Computed values

Q: What does HSE06 give for the Sc_Zr–Cl_O center in m-ZrO2 (charge -1, spin 1/2, on the O site with 3 Zr at a mean 2.09 Å, about C1 symmetry, nucleus: Zr with 7 O at 2.03 to 2.30 Å, 4.0 Å from the atom with the most spin) (remark: hardly checked against measurements for such a metal; much of the isotropic part may be the PAW potential's error; the isotropic part is numerically unsure by about 3 MHz; the orbital term is left out, and may be large; the isotropic part lacks core polarization)?
A: The isotropic ⁹¹Zr hyperfine coupling a is 4.93 MHz.